DFT results

Ba2Sb2O7 [Cmcm, orthorhombic] by MACE-MPA-0 (machine-learned potential) -> volume 16.0 Å³/atom
tungsten niobium vanadium carbide (WNbV2C3) [Cm, monoclinic] by DFT (r2SCAN) -> volume 10.8 Å³/atom